Calculated properties

| crystal | symmetry | case | functional | remark | static k value |
|---|---|---|---|---|---|
| monoclinic MgCdZn2O4 | Pm, monoclinic | +2% (010) biaxial strain, out-of-plane dimension fixed | PBEsol | doubtful: the k-mesh, or the interpolation on it, may be too coarse | 10.8 |